First-principles data

When LiSbP2Se6 (P21, #4) is calculated with G0W0 with spin-orbit coupling, the calculated band gap is 2.16 eV.

When PbCu2Sn3S8 (R-3m) is calculated with r²SCAN, the calculated band gap is 1.00 eV.

When Cs2Ra2SnTe (P21/m) is calculated with HSE06, the calculated band gap is 0.44 eV.

When dipotassium hexachloropalladate (K2PdCl6) (Fm-3m, #225) is calculated with HSE06, the calculated band gap is 2.45 eV.

We ran r²SCAN on Rb5TaCu2P4 (P21/c, #14) and found that its calculated band gap is 0.98 eV.

When Li5Si (P6/mmm) is calculated with r²SCAN, the calculated band gap is 0.00 eV.

We ran LDA on Na2Hf2CBi2 (I4/mmm, #139) and found that its calculated band gap is 0.00 eV.

We ran r²SCAN on double perovskite Ba2ZnMoO6 and found that its calculated band gap is 2.58 eV.